Calculated properties

RPBE//rev-vdW-DF2 gives the reaction Rh(C2H4)2(Cp)* → Rh(C2H4)(Cp)* + C2H4* on Rh(211) precovered with 11.2 H per nm² (lateral cell area: 1.78 nm²) (remark: an adsorbate's ring lies on the surface, and has nearly left its metal; an adsorbed state may be short-lived; further bonds break past the saddle; the reactant is unbound in this method, so this means little) an activation barrier from the adsorbed reactant of 0.00 eV.
r2SCAN gives an O atom (bonded to 4 In; to 3 In without the defect; 3.45 Å from the defect) at an O vacancy holding one H (charge -1; as H on metal; the missing O was bonded to 3 In; nearest metals In at 1.4 Å, In at 2.2 Å, In at 2.6 Å, In at 3.6 Å and Ga at 3.8 Å) in a-In–Ga–Zn–O with cation ratio In:Ga:Zn = 4:1:1 (remark: not checked against measurements; a learned potential made the glass; metals trap two of the electrons, and in HSE06 such forms are almost never as stable as charge +1; includes a lasting rearrangement of the glass; without the cell's charged background, about 0.2 eV higher per unit of positive charge; with the core hole its sign may differ) an initial-state O 1s binding-energy shift (relative to its element's mean in the defect-free film) of -0.07 eV and an initial-state O 1s binding-energy shift (relative to the same atom without the defect) of 0.19 eV.
HSE06 gives a Si atom (bonded to 5 O at 1.69 to 1.79 Å; bonded to the added O; 2.1 Å into the amorphous SiO2 from the interface) at interstitial O (charge -2; 1.6 Å into the amorphous SiO2 from the interface) in a stack of amorphous SiO2 on amorphous InGaZnO4 (remark: one small model of the interface; includes a wider rearrangement of the stack; atoms move off their sites) an intrinsic-atomic-orbital (IAO) charge of Si (ground state) of 1.72 e.
optB88-vdW on rev-vdW-DF2 geometries predicts that an ordered monolayer of the silanetriol C12H28O3Si (O-H* + R-Si(OH)3 → O-Si(OH)2R* + H2O, R = dodecyl) on hydroxylated rutile SnO2(110), with 4.7 terminal OH and 4.7 bridging OH per nm² (4.66 × 10¹⁴ molecules/cm², 2 per cell) (remark: this kind of calculation missed its lab check; sensitive to the slab's thickness; such changes were mostly too negative; the silanes aren't cross-linked; includes a rearrangement of the surface) has a change in work function on coating (the step in the vacuum level, with no band bending) of 0.08 eV.
r²SCAN+rVV10 gives a Cl atom (in Cl3Si; bonded to Si; one of 3 alike) of reacted SiCl4 (split into Cl3Si (on Si) and Cl (on Si)) on Si(111)-2×2 with adatoms plus rest atoms, clean (adsorbed at an areal density of 0.65/nm²) (remark: the real surface's full reconstruction is left out; other products may be lower) a bond length Cl-Si of 2.05 Å and a height above the adsorbate-free surface's top heavy atom of 2.0 Å.
r²SCAN+rVV10 predicts that the etch step (*Ge)3GeF + HF(g) + NH3(g) → (*Ge)2GeF2 + *GeH + NH3(g) (HF breaking the Ge-Ge back bond, with NH3 as the proton's relay) on H-terminated Ge(111) (one H per surface Ge atom) (1.25 nm² slab model) (remark: its k-points omit Γ, so the gap may be too wide) has a theoretical gap of the thin slab with its surface states (before the step) of 1.48 eV and a theoretical gap of the thin slab with its surface states (after the step, with any gaseous product gone) of 1.55 eV.
r²SCAN on HSE06 geometries gives an aluminum substitutional on hafnium adjacent to a tungsten substitutional on hafnium in ordered Hf0.5Zr0.5O2 in Pc (polar orthorhombic phase, Hf and Zr in alternate (001) planes, charge 0, spin 1/2, about C1 symmetry, nucleus: Al with 6 O at 1.89 to 2.13 Å, part of the defect, 3.76 Å from the atom with the most spin) (remark: the sign means little, as η is near 1) a quadrupole coupling eQVzz/h of ²⁷Al of 2.72 MHz.
r2SCAN gives an O atom (bonded to 4 In; 3.55 Å from the defect) at an O vacancy with one H 2.3 Å away (charge -1; as H on metal; the missing O was bonded to 1 In and 2 Ga; the metals nearest to the vacant site are Ga at 1.7 Å, In at 1.7 Å, Ga at 2.2 Å, Zn at 3.2 Å and In at 3.2 Å) in a-In–Ga–Zn–O with cation ratio In:Ga:Zn = 2:1:1 (remark: not checked against measurements; a learned potential made the glass; it may ionize in a larger cell; metals trap two of the electrons, and in HSE06 such forms are almost never as stable as charge +1; without the cell's charged background, about 0.2 eV higher per unit of positive charge; with the core hole its sign may differ) an initial-state O 1s binding-energy shift (relative to its element's mean in the defect-free film) of 0.18 eV and an initial-state O 1s binding-energy shift (relative to the same atom without the defect) of 0.10 eV.